Simulation summary

## La2Co in No. 62
DFT (r2SCAN) results
B0: 40 GPa

## SrSeO3 in No. 62, (100) surface
r2SCAN+rVV10 results
VBM depth below vacuum (semi-local functional): 5.90 eV
CBM depth below vacuum (semi-local functional): 1.54 eV

## Ba5In3HfNb3O18 in No. 12
DFT (r2SCAN) results
atomic volume: 14 A^3/atom

## Ti4WGe3 in No. 140, (111) surface
DFT (r2SCAN) results
E_surf: 2.1 J/m2

## Li3PtAg5Sn3 in P3m1
DFT (r2SCAN) results
atomic volume: 18 A^3/atom

## BeCr2O4 in No. 62, (121) surface
DFT (r2SCAN) results
E_surf: 2.0 J/m2

## Co2MnFeS4 in No. 82
DFT (r2SCAN) results
mass density: 3.92 g cm⁻³
energy relative to the most stable decomposition products: 26 meV/atom
cohesive energy per atom: 4.29 eV atom⁻¹

## AgTiO2F in No. 46, (100) surface
DFT (r2SCAN) results
E_surf: 0.8 J/m2